DFT results

w-BN in P63mc, -1% biaxial strain in the (11-20) plane by r²SCAN+D3(BJ) → energy difference ΔE with respect to the unstrained lattice 4.141 meV/atom, mean biaxial stress (tension positive) -11.17 GPa